DFT results

formula	case	theory	remark	depth of the (+1/-1) transition level below the Ge conduction band edge [eV]	ε(+1/-1) − E_VBM, a-SiO2 [eV]	energy from the +1/-1 transition level up to the amorphous SiO2 CBM [eV]
O_2Ge≡Si• near the interface of SiO2 on Ge(001)	d_int = 1.1 Å (in a-SiO2, from interface #2)	DFT-HSE06	one site in one model; one charge is only metastable; this method missed its lab check	-0.41	4.80	2.67